Computed values

compound; case; method; remark; Al 2p3/2 core-level shift with respect to the substrate line [eV]
Al2O3 (amorphous, 7.2 surface OH per nm²); "surface Al atom (bonded to 5 O, and to Cl of the adsorbate; 2.0 Å below the adsorbate-free surface's top heavy atom) beside intact adsorbed ZrCl4, θ = 0.90 nm⁻²"; PBEsol ΔSCF on r²SCAN+rVV10 geometries; "its lab check passed, but had no case like this; one small patch, and a learned potential made the glass; the surface is metastable, as it has a lower form; a bond of the surface opens"; 0.53